Si-I, interstitial Au atom (Au$_{\mathrm{i}}$), charge +1, atom: Au with 6 Si at 2.45 to 2.46 Å, part of the defect by HSE06 ΔSCF on r2SCAN geometries (remark: such values missed their lab check, which had only other elements; the reference defect: the ground state's spin is unsure; one k-point can split like atoms by about 0.3 eV; the frozen core may make Au's shifts too large) → ΔE$_{B}$(Au 4f) relative to Au_Si (q = -1) 1.52 eV